| compound | symmetry | system | method | remark | A(¹¹⁹Sn) principal value (smallest in magnitude) [MHz] | intermediate-magnitude principal component of the tin-119 hyperfine interaction [MHz] | A(¹¹⁹Sn) principal value (largest in magnitude) [MHz] |
|---|---|---|---|---|---|---|---|
| cassiterite (tin(IV) oxide) | - | Sn vacancy, charge -1, spin 1/2, about C1 symmetry, nucleus: Sn with 6 O at 2.04 to 2.09 Å, 4.13 Å from the atom with the most spin | DFT-HSE06 | the state is in doubt; the isotropic part lacks core polarization | 16.5 | 21.0 | 21.6 |
| c-elemental silicon | - | vacancy-Sn pair (V_Si–Sn_Si), charge -1, spin 1/2, about C2h symmetry, nucleus: Sn with 6 Si at 2.81 to 2.84 Å, part of the defect, 2.84 Å from the atom with the most spin | DFT-HSE06 | sensitive to the k-mesh; rough, as it's sensitive to the k-mesh; the isotropic part lacks core polarization | 360 | 449 | 475 |
| indium gallium zinc oxide | P2/m | vacancy-Sn pair (V_In–Sn_In), Ga and Zn ordered in rows, charge -1, spin 1/2, on the In site with 6 O at a mean 2.19 Å and the In site with 6 O at a mean 2.19 Å, about C1 symmetry, nucleus: Sn with 6 O at 1.98 to 2.19 Å, part of the defect, 5.31 Å from the atom with the most spin | DFT-HSE06 | the isotropic part lacks core polarization | 1.56 | 2.18 | 2.30 |
| m-hafnium(IV) oxide | - | H-Sn pair (H_i–Sn_Hf), charge 0, spin 1/2, about C1 symmetry, nucleus: Sn with 6 O at 2.05 to 2.34 Å, part of the defect and with the most spin | DFT-HSE06 | this charge is never the stable one; the isotropic part lacks core polarization | -25950 | -25961 | -26168 |
| α-quartz silicon(IV) oxide | - | vacancy-Sn pair (V_O–Sn_Si), charge +1, spin 1/2, about C1 symmetry, nucleus: Sn with 3 O at 1.93 to 1.95 Å, part of the defect and with the most spin | DFT-HSE06 | this charge is never the stable one; the isotropic part lacks core polarization | -12741 | -12758 | -13827 |